DFT results

corundum (alumina), Cl–N complex (ClO–NO), C1-symmetric defect with net charge 0 | HSE06 at r2SCAN's lattice | ⟨d(N–Al)⟩ over 3 Al neighbors of the defect N: 1.851 Å